At the DFT (PBEsol) level, Ag₂V₂TiSe₆ (#162) shows a density of states within about 0.4 eV of the Fermi energy of 0.613 states/eV per atom, an electron spin polarization in an energy window around EF of 54.87 % and a maximum site-projected spin moment of 1.677 μ_B.
At the WC level, CaFe2O4-type NaTi₂O₄ shows a density of states within about 0.4 eV of the Fermi energy of 0.521 states/eV per atom, an electron spin polarization in an energy window around EF of 39.32 % and a maximum site-projected spin moment of 0.390 μ_B.
According to r²SCAN+SOC, HfZr₆In (#38) has a density of states within about 0.4 eV of the Fermi energy of 1.156 states/eV per atom.
According to HLE17, ZrMnRh2 (P4/mmm) has a density of states within about 0.4 eV of the Fermi energy of 0.421 states/eV per atom and a maximum site-projected spin moment of 4.241 μ_B.
According to HSE06 hybrid DFT, PdSn₃P₄ (#42) has a density of states within about 0.4 eV of the Fermi energy of 0.058 states/eV per atom.
According to r2SCAN meta-GGA, Ca3Ni7SiGe (R3m) has a density of states within about 0.4 eV of the Fermi energy of 0.547 states/eV per atom.
According to PBEsol+SOC, MgCr₅S₈ (#216) has a density of states within about 0.4 eV of the Fermi energy of 0.329 states/eV per atom, a maximum site-projected spin moment of 3.403 μ_B and a maximum magnitude of the site-projected orbital moment of 0.022 μ_B.
According to AM05, Zr₄Pd₄Cu₄Ga₂AlIn (#121) has a density of states within about 0.4 eV of the Fermi energy of 0.418 states/eV per atom.
According to DFT (PBEsol), Sc4Mn2Fe2Si3Ge (Pm) has a density of states within about 0.4 eV of the Fermi energy of 0.759 states/eV per atom, an electron spin polarization in an energy window around EF of -10.04 % and a maximum site-projected spin moment of 1.579 μ_B.
According to DFT-LDA, Nb₂MoReS₈ (#156) has a density of states within about 0.4 eV of the Fermi energy of 0.518 states/eV per atom and a maximum site-projected spin moment of 0.000 μ_B.
At the DFT (PBEsol) level, Fe2Se3 (R-3) (spins ferromagnetic) shows a density of states within about 0.4 eV of the Fermi energy of 1.071 states/eV per atom, an electron spin polarization in an energy window around EF of -26.93 % and a maximum site-projected spin moment of 1.542 μ_B.
At the HSE12s level, MgMnIr2 (R-3m) shows a density of states within about 0.4 eV of the Fermi energy of 0.296 states/eV per atom and a maximum site-projected spin moment of 4.286 μ_B.
According to DFT (PBEsol), C14 TaCo₂ ((10-10) plane strained biaxially by +3.6%) has a density of states within about 0.4 eV of the Fermi energy of 1.520 states/eV per atom, an E_strain of 43.44 meV atom⁻¹ and an avg. in-plane stress (+ = tension) of 15.13 GPa.
At the HSE12s level, Co₃Si (#221) (ferromagnetic (111) planes stacked antiferromagnetically) shows a density of states within about 0.4 eV of the Fermi energy of 0.183 states/eV per atom and a maximum site-projected spin moment of 1.959 μ_B.
According to DFT-LDA, CuSn₂O₃ (#99) (+1.5% uniaxial deformation along [110]) has a density of states within about 0.4 eV of the Fermi energy of 0.341 states/eV per atom.
At the DFT (PBEsol) level, Fe₄SiGe₃ (#8) (magnetic ordering: ferromagnetic) shows a density of states within about 0.4 eV of the Fermi energy of 0.773 states/eV per atom, an electron spin polarization in an energy window around EF of -32.39 % and a maximum site-projected spin moment of 1.451 μ_B.
At the r2SCAN meta-GGA level, HfFeCoSi (#93) shows a density of states within about 0.4 eV of the Fermi energy of 0.427 states/eV per atom, an electron spin polarization in an energy window around EF of 45.28 % and a maximum site-projected spin moment of 0.809 μ_B.
According to BEEF-vdW, LiP2VS6 (P2/c) (remark: not the ground state) has a density of states within about 0.4 eV of the Fermi energy of 0.213 states/eV per atom, an electron spin polarization in an energy window around EF of 78.99 % and a maximum site-projected spin moment of 1.810 μ_B.
At the r2SCAN meta-GGA level, HfTiPt₃Ni₃ (#69) (external pressure of 3 GPa) shows a density of states within about 0.4 eV of the Fermi energy of 0.447 states/eV per atom.
According to PBEsol+SOC, Ti₂O₃ (titanium sesquioxide) (#206) has a density of states within about 0.4 eV of the Fermi energy of 0.724 states/eV per atom, a maximum site-projected spin moment of 0.907 μ_B and a maximum magnitude of the site-projected orbital moment of 0.017 μ_B.
At the DFT-LDA level, NiHf (#157) shows a density of states within about 0.4 eV of the Fermi energy of 0.919 states/eV per atom.
At the r2SCAN meta-GGA level, CoNiIn₁₂ (#139) (+1.5% biaxial (110) strain at constant perpendicular cell length) shows a density of states within about 0.4 eV of the Fermi energy of 0.549 states/eV per atom and an avg. in-plane stress (+ = tension) of 1.747 GPa.
According to MGGAC, SrCuTeO₆ (#163) ((0001) plane strained biaxially by +2.4%) has a density of states within about 0.4 eV of the Fermi energy of 0.494 states/eV per atom.
At the DFT-LDA level, FeMn₃Pd₃ (#1) shows a density of states within about 0.4 eV of the Fermi energy of 1.071 states/eV per atom and a maximum site-projected spin moment of 3.480 μ_B.
According to DFT (PBEsol), Ir₃Cd₇ (#229) ((111) plane strained biaxially by -1%) has a density of states within about 0.4 eV of the Fermi energy of 0.501 states/eV per atom, an E_strain of 0.888 meV atom⁻¹ and an avg. in-plane stress (+ = tension) of -0.766 GPa.
According to vdW-DF3-opt2, ScGeTe4 (Cmc21) (at 1.5 GPa) has a density of states within about 0.4 eV of the Fermi energy of 0.432 states/eV per atom.
At the DFT (PBEsol) level, BaVMnP2 (I-4m2) (remark: doubtful) shows a density of states within about 0.4 eV of the Fermi energy of 0.658 states/eV per atom, an electron spin polarization in an energy window around EF of -14.11 % and a maximum site-projected spin moment of 1.987 μ_B.
At the rev-vdW-DF2 level, Ta₄SeS₁₁ (#6) shows a density of states within about 0.4 eV of the Fermi energy of 0.178 states/eV per atom.
According to HSE12, Pt₂GeSn (#43) has a density of states within about 0.4 eV of the Fermi energy of 0.298 states/eV per atom.
At the HISS level, NiWSe₄ (#13) (+0.75% uniaxial deformation along [100]) shows a density of states within about 0.4 eV of the Fermi energy of 0.453 states/eV per atom.
According to optB88-vdW, HfZr₃Se₆Te₂ (#156) (external pressure of 4.5 GPa) has a density of states within about 0.4 eV of the Fermi energy of 0.239 states/eV per atom.
At the r2SCAN meta-GGA level, CoPd7Pt (Imm2) (no spin) shows a density of states within about 0.4 eV of the Fermi energy of 1.793 states/eV per atom.